Within r2SCAN+rVV10, C18H32MnN2O8P2 (P-1) is found to have a cell volume per atom of 8.8 A^3/atom.
Within r2SCAN+rVV10, Rb2SrPaSe4 (P2/m) is found to have a cell volume per atom of 32.9 A^3/atom.
Within r2SCAN, TbIrIn (P-62m) is found to have a cell volume per atom of 21.3 A^3/atom.
Within r2SCAN, Ca3Pt9GeB2 (P-3m1) is found to have a cell volume per atom of 17.1 A^3/atom.
Within r2SCAN, TaRhCuGa (F-43m) is found to have a cell volume per atom of 14.3 A^3/atom.
RbTl2HoBr6 (R3) was studied in r2SCAN+rVV10, where its cell volume per atom equals 37.5 A^3/atom.
AuHf3N2 (P63/mmc) was studied in r2SCAN, where its cell volume per atom equals 14.4 A^3/atom.
Within r2SCAN, MgPdF4 (Cmmm) is found to have a cell volume per atom of 12.5 A^3/atom.
Within r2SCAN+rVV10, C12H12AgN3O3S (P-1) is found to have a cell volume per atom of 10.1 A^3/atom.
TlAt5 (Cm) was studied in r2SCAN+rVV10, where its cell volume per atom equals 47.5 A^3/atom.
C12H10Cl2N6S2Zn (C2/c) was studied in r2SCAN+rVV10, where its cell volume per atom equals 11.4 A^3/atom.
Re2O3(PO4)2 (Pnma) was studied in r2SCAN, where its cell volume per atom equals 12.9 A^3/atom.